First-principles data

ScSbTi4O11 [Cm, no. 8] was studied in hybrid DFT (HSE06) (remark: doubtful: the cell and its end members may not have kept one structure), where its energy of mixing from Sc2Ti4O11 and Sb2Ti4O11 in the C2/m structure equals 14.97 meV/atom.